Computed values

SbAsSe3 [P21/m]; r²SCAN; r2SCAN gap without the coupling 0.36 eV
SrMoN3 [P1]; r²SCAN; r2SCAN gap without the coupling 0.83 eV
ordered Ba0.75Sr0.25ClF [P4mm]; r²SCAN; r2SCAN gap without the coupling 5.92 eV
LiAg2Bi3S6 [C2/m]; r²SCAN; r2SCAN gap without the coupling 0.88 eV
ordered Mg0.125Cd0.875O [P3m1]; r²SCAN; r2SCAN gap without the coupling 0.51 eV
Be3SrO4 [P-62c]; r²SCAN; r2SCAN gap without the coupling 4.65 eV
C10H8Cl2Cu2N2 [P-1]; r²SCAN; r2SCAN gap without the coupling 1.34 eV
RbGeH3 [P21/m]; r²SCAN; r2SCAN gap without the coupling 2.71 eV
Ba2TeSe [R3m]; r²SCAN; r2SCAN gap without the coupling 2.27 eV
PbRb2S2 [P21/c]; r²SCAN; r2SCAN gap without the coupling 1.89 eV
C12H11N3O5 [P21]; r²SCAN; r2SCAN gap without the coupling 2.30 eV
BiRb5O4F2 [Amm2]; r²SCAN; r2SCAN gap without the coupling 2.56 eV
K2Li2ZrS4 [C2/m]; r²SCAN; r2SCAN gap without the coupling 1.65 eV
C13H16N2O4 [P-1]; r²SCAN; r2SCAN gap without the coupling 1.99 eV
Cd2ScTaO6 [P21/c]; r²SCAN; r2SCAN gap without the coupling 3.27 eV
FrTlO [C2/m]; r²SCAN; r2SCAN gap without the coupling 1.57 eV
Pb2O2HI [C2/m]; r²SCAN; r2SCAN gap without the coupling 2.33 eV
Rb2CoAgH6 [P-3m1]; r²SCAN; r2SCAN gap without the coupling 2.27 eV
Zn2Rb5FrO5 [Cm]; r²SCAN; r2SCAN gap without the coupling 1.93 eV
Cr2MgBaO8 [P-3m1]; r²SCAN; r2SCAN gap without the coupling 2.87 eV
Ba6Mg7F26 [Immm]; r²SCAN; r2SCAN gap without the coupling 8.07 eV
Cs2CeCl6 [Fm-3m]; r²SCAN; r2SCAN gap without the coupling 1.97 eV
PaIrSn [F-43m]; r²SCAN; r2SCAN gap without the coupling 0.23 eV
MoNa2Te4O12 [C2/c]; r²SCAN; r2SCAN gap without the coupling 2.83 eV
PbNa2F6 [P-31m]; r²SCAN; r2SCAN gap without the coupling 4.17 eV
Ru3Mg4Ca4H22 [P-43m]; r²SCAN; r2SCAN gap without the coupling 2.84 eV
LiAgAl2Te4 [I-4]; r²SCAN; r2SCAN gap without the coupling 2.44 eV
GaSe2H [Pna21]; r²SCAN; r2SCAN gap without the coupling 2.29 eV
Nb2Rb5S4Br9 [Immm]; r²SCAN; r2SCAN gap without the coupling 1.94 eV
Rb3H3P2O8 [C2/m]; r²SCAN; r2SCAN gap without the coupling 5.88 eV
BaZnF4 [I4/mcm]; r²SCAN; r2SCAN gap without the coupling 5.10 eV
ordered Cs0.8Rb0.2Br [Immm]; r²SCAN; r2SCAN gap without the coupling 4.97 eV